Formula; Space group; System; Method; Strain along the (0001) plane normal [%]
MoP; P63/mmc; +3% biaxial strain in the (0001) plane; GGA-PBEsol; -1.958